amorphous HfO2 film on amorphous SiO2, Hf atom (bonded to 8 O at 2.03 to 2.80 Å; bonded to the added O; 2.1 Å into the amorphous HfO2 from the interface) at interstitial O (charge -2; 2.8 Å into the amorphous HfO2 from the interface) in a stack
functional: HSE06
remark: one small model of the interface; includes a wider rearrangement of the stack; atoms move off their sites
net charge on Hf from ground-state IAO population analysis: 1.53 e

HfO2 on Si(001), Hf atom (bonded to 5 O at 2.02 to 2.18 Å; 2.1 Å from the defect's centre; 2.5 Å into the amorphous HfO2 from the interface) at an O vacancy (charge 0; 2.7 Å into the amorphous HfO2 from the interface) in a stack
functional: HSE06
remark: one small model of the interface
net charge on Hf from ground-state IAO population analysis: 1.31 e

Hf0.5Zr0.5O2 (orthorhombic, (100) orientation) on SiO2 (amorphous), Hf atom (bonded to 6 O at 2.10 to 2.20 Å; 2.1 Å from the defect's centre; 3.6 Å into the orthorhombic Hf0.5Zr0.5O2 from the interface) at an O vacancy (charge 0; 4.5 Å into the orthorhombic Hf0.5Zr0.5O2 from the interface) in a stack
functional: HSE06
remark: one small model of the interface; the alloy is an ordered stand-in
net charge on Hf from ground-state IAO population analysis: 1.34 e